According to r2SCAN+rVV10, RbAg2CuTe2 (space group C2/m) has a density ρ of 6.37 g/cc, an E_hull (compound itself excluded from the hull) of 18 meV/atom and a cohesive energy E_c of 3.14 eV per atom. At the r2SCAN level, TiPN3 (space group Cmcm) shows a density ρ of 4.36 g/cc and a cohesive energy E_c of 5.40 eV per atom. According to r2SCAN, NaCu4P2 (space group R-3m) has a density ρ of 5.37 g/cc, a cohesive energy E_c of 3.58 eV per atom and a DOS(E_F) of 0.216 per eV per atom. According to r2SCAN+rVV10, Ba2SrSbN (space group Cmcm) has a density ρ of 5.30 g/cc, an E_hull (compound itself excluded from the hull) of 22 meV/atom and a cohesive energy E_c of 3.92 eV per atom. According to r2SCAN, RbB2F7 (space group C2) has a density ρ of 2.51 g/cc. At the r2SCAN+rVV10 level, Li2GeTe2 (space group Cm) (no spin) shows a density ρ of 4.61 g/cc and a cohesive energy E_c of 3.13 eV per atom. According to r2SCAN, Pa2CuSi3 (space group P-6m2) has a density ρ of 9.19 g/cc, a cohesive energy E_c of 5.64 eV per atom and a DOS(E_F) of 0.91 per eV per atom. At the r2SCAN+rVV10 level, Li2CeI6 (space group P-31m) shows a density ρ of 4.70 g/cc, an E_hull (compound itself excluded from the hull) of 16 meV/atom and a cohesive energy E_c of 3.14 eV per atom. According to r2SCAN, MgSc2S4 (space group P-3m1) has a density ρ of 2.58 g/cc, an E_hull (compound itself excluded from the hull) of 70 meV/atom and a cohesive energy E_c of 5.08 eV per atom. At the PBEsol level, LaYCd2In2 (space group P3m1) shows a density ρ of 7.39 g/cc and a DOS(E_F) of 0.17 per eV per atom. According to r2SCAN, Th2Re3Tc (space group P63/mmc) has a density ρ of 15.82 g/cc, an E_hull (compound itself excluded from the hull) of -17 meV/atom, a cohesive energy E_c of 6.91 eV per atom and a DOS(E_F) of 0.77 per eV per atom. At the r2SCAN+rVV10 level, Na4Tl15Te20 (space group P4) shows a density ρ of 7.46 g/cc, an E_hull (compound itself excluded from the hull) of 70 meV/atom, a cohesive energy E_c of 2.63 eV per atom and a DOS(E_F) of 0.22 per eV per atom. According to r2SCAN, W3O6(BO3)2 (space group Cm) has a density ρ of 5.47 g/cc, an E_hull (compound itself excluded from the hull) of 40 meV/atom and a cohesive energy E_c of 6.48 eV per atom. At the r2SCAN level, SeCl4 (space group I41/amd) shows a density ρ of 2.12 g/cc, an E_hull (compound itself excluded from the hull) of 175 meV/atom and a cohesive energy E_c of 1.81 eV per atom. In experiments on SeCl4 (C2/c), the density is 2.6 g/cm³ (298 K). At the PBEsol level, LuThRh6 (space group Fm-3m) shows a density ρ of 13.20 g/cc and a DOS(E_F) of 0.92 per eV per atom. According to PBE, Ca3Au5 (space group P-62m) has a density ρ of 9.78 g/cc, an E_hull (compound itself excluded from the hull) of -14 meV/atom, a cohesive energy E_c of 3.38 eV per atom and a DOS(E_F) of 0.32 per eV per atom. At the r2SCAN level, AgC4N3 (space group Cmcm) shows a density ρ of 1.94 g/cc, an E_hull (compound itself excluded from the hull) of 506 meV/atom and a cohesive energy E_c of 5.46 eV per atom. According to r2SCAN+rVV10, SrZnO2 (space group Pnma) has a density ρ of 5.66 g/cc and a cohesive energy E_c of 4.71 eV per atom. At the r2SCAN level, Zr7F26 (space group Ibam) shows a density ρ of 3.85 g/cc and a cohesive energy E_c of 5.82 eV per atom. At the vdW-DF3-opt2 level, RbIrGe (space group P4/nmm) shows a density ρ of 7.62 g/cc, an E_hull (compound itself excluded from the hull) of -76 meV/atom and a DOS(E_F) of 0.17 per eV per atom. According to r2SCAN, Al3BS6 (space group C2) has a density ρ of 2.44 g/cc and a cohesive energy E_c of 4.44 eV per atom. At the LDA level, Nb3Ir (space group Pm-3n) shows a density ρ of 11.92 g/cc and a DOS(E_F) of 0.72 per eV per atom. Experimentally, it has a density of 11.52 g/cm³. According to r2SCAN, Na3AlTa2O8 (space group Pmc21) has a density ρ of 5.86 g/cc and a cohesive energy E_c of 6.11 eV per atom. At the r2SCAN+rVV10 level, HoCuSb2 (space group P4/nmm) shows a density ρ of 8.84 g/cc, an E_hull (compound itself excluded from the hull) of 2 meV/atom and a DOS(E_F) of 0.29 per eV per atom.